Task: estimate the HSE result for tetragonal ZnAgCuGeS4 [I-4, No. 82] ([110]–[001] shear strain: +1.12%).
Answer: lowest ω_opt(Γ) (< 0 if imaginary) 61.32 cm-1

Q: What does PET-OMat-S (machine-learned potential) give for tetragonal Cu2Pt5Pd [I4/mmm, No. 139]?
A: The lowest ω_opt(Γ) (< 0 if imaginary) is 61.75 cm-1.

Task: estimate the EAM (force field) result for orthorhombic AgAu5 [Cmmm, No. 65] (+0.5% uniaxial strain parallel to [010]).
Answer: lowest ω_opt(Γ) (< 0 if imaginary) 70.36 cm-1

Task: estimate the r²SCAN result for Mg4Mn4Si3Ge [I4mm] (+0.5% uniaxial strain along [110]) (remark: not the ground state; doubtful: the cells may be in different spin or electronic states, so their differences needn't come from the stated change).
Answer: lowest ω_opt(Γ) (< 0 if imaginary) 124.8 cm-1

Task: estimate the GGA-PBEsol result for orthorhombic Sn2Nb3Hf [Amm2, No. 38].
Answer: lowest ω_opt(Γ) (< 0 if imaginary) 83.04 cm-1

Task: estimate the GGA-PBEsol result for MgCoNi2C [P4/mmm].
Answer: lowest ω_opt(Γ) (< 0 if imaginary) 134.9 cm-1

Q: What does HSE give for cubic CdNaCs2F6 [Fm-3m, No. 225]?
A: The lowest ω_opt(Γ) (< 0 if imaginary) is -110.0 cm-1.

Q: What does HSE12 give for orthorhombic AgPdRhTi [Pmmm, No. 47]?
A: The lowest ω_opt(Γ) (< 0 if imaginary) is 13.01 cm-1.

Task: estimate the MACE-MPA-0 (machine-learned potential) result for CoMnO3 [R3] (on the lattice of CoNbO3).
Answer: lowest ω_opt(Γ) (< 0 if imaginary) 116.3 cm-1

Task: estimate the GGA-PBEsol result for W3MoRh2 [Fmm2].
Answer: lowest ω_opt(Γ) (< 0 if imaginary) 45.67 cm-1

Task: estimate the SOGGA result for YPd2Sn [Fm-3m] (at 10 GPa).
Answer: lowest ω_opt(Γ) (< 0 if imaginary) 93.62 cm-1

Q: What does r²SCAN give for rutile germanium oxide?
A: The lowest ω_opt(Γ) (< 0 if imaginary) is 166.5 cm-1.

Task: estimate the GGA-PBEsol result for rhombohedral CoNi3Nb2 [R-3m, No. 166] (pressure: 2.5 GPa).
Answer: lowest ω_opt(Γ) (< 0 if imaginary) -33.01 cm-1

Task: estimate the GGA-PBEsol result for rhombohedral RhMg2Sr [R3m, No. 160].
Answer: lowest ω_opt(Γ) (< 0 if imaginary) 83.18 cm-1, phonon contribution to the basal-plane electrical resistivity at 300 K 18.53 micro-ohm cm, e-ph resistivity at 300 K (I ∥ c) 37.28 micro-ohm cm, electron-phonon coupling constant λ 0.297 and 300 K electron mean free path 9.038 nm

Q: What does SevenNet-l3i5 (machine-learned potential) give for tetragonal ordered Mg0.2Zn0.8S0.2Se0.8 [I-4m2, No. 119] (-2% uniaxial strain parallel to [001])?
A: The lowest ω_opt(Γ) (< 0 if imaginary) is 44.48 cm-1.

Task: estimate the HSE result for La4Ru4Si3Ge [I4mm].
Answer: lowest ω_opt(Γ) (< 0 if imaginary) 89.59 cm-1